Computed values

r²SCAN run on RuMn3Ti2 (space group P6_3/mmc) finished: net spin moment = 0.00 Bohr magnetons per atom
r²SCAN+rVV10 run on C4H8ErNO8 (space group P2_1) finished: bulk modulus B = 40 GPa
r²SCAN run on Au2Pd8Ni (space group P-1) finished: density of states at the Fermi level with spin-orbit coupling = 0.91 per eV per atom
r²SCAN+rVV10 run on Rb3Ce2USe6 (space group C2/m) finished: volume magnetization μ0M = 0.15 T
r²SCAN+rVV10 run on NbCsOCl4 (space group C2) finished: energy separation between the two highest valence bands = 0.04 eV
r²SCAN+rVV10 run on Ca2SbF (space group Cmce) finished: atomic volume = 24.8 Å^3/atom
r²SCAN run on IrPdZn4 (space group C2/m) finished: 5d orbital population per Ir atom (occupied states) = 8.6, centroid of the occupied Ir 5d PDOS (EF = 0) = -2.55 eV, 4d orbital population per Pd atom (occupied states) = 9.6, centroid of the occupied Pd 4d PDOS (EF = 0) = -3.35 eV, 3d orbital population per Zn atom (occupied states) = 10, centroid of the occupied Zn 3d PDOS (EF = 0) = -7.59 eV
r²SCAN run on Sc4PSe3 (space group I4/mmm) finished: plasma frequency ωp = 4.60 eV, root-mean-square Fermi velocity = 6.34 ×10⁵ m/s, interconnect figure of merit ρλ = 15.2 ×10⁻¹⁶ Ω m², minimum unscreened plasma frequency = 2.41 eV, maximum plasma frequency = 5.37 eV, best-axis ρλ = 11.3 ×10⁻¹⁶ Ω m²
r²SCAN run on Ni8MnCa3 (space group R3m) finished: single-crystal elastic constant C11 = 179 GPa, single-crystal elastic constant C12 = 81.6 GPa, single-crystal elastic constant C13 = 75.4 GPa, single-crystal elastic constant C33 = 187 GPa, single-crystal elastic constant C44 = 43.3 GPa, single-crystal elastic constant C14 = -6.9 GPa
r²SCAN run on Fe2AsSe3 (space group Pm) finished: electric field gradient (EFG) Vzz at arsenic nuclei = 23.2 ×10²¹ V/m², As-site field-gradient asymmetry parameter = 0.49, magnitude of the As quadrupole coupling constant = 175 MHz, highest As NQR frequency = 90.8 MHz
r²SCAN run on V4WCr3 (space group Pmmm) finished: real relative permittivity (n² − k²) at 633 nm = 10, ε″(633 nm) = 26
r²SCAN run on Cr3Ta2Si (space group P6_3/mmc) finished: ε2 at 0.5 eV excluding the intraband (Drude) term = 86, ε2 at 0.75 eV excluding the intraband (Drude) term = 54, ε2 at 1 eV excluding the intraband (Drude) term = 40, ε2 at 1.25 eV excluding the intraband (Drude) term = 50, ε2 at 1.5 eV excluding the intraband (Drude) term = 42, ε2 at 2 eV excluding the intraband (Drude) term = 33